DFT results

VCrAs2 (space group Pnnm) was studied in r2SCAN, where its crystallographic density Dx equals 6.36 g/cm³, its energy relative to the most stable decomposition products equals 14 meV per atom, its cohesive energy per atom equals 3.99 eV/atom and its Fermi-level density of states equals 0.11 per eV per atom.
Within PBE, CoHf(BO3)2 (space group R-3) is found to have a crystallographic density Dx of 5.85 g/cm³, an energy relative to the most stable decomposition products of 66 meV per atom and a cohesive energy per atom of 6.60 eV/atom.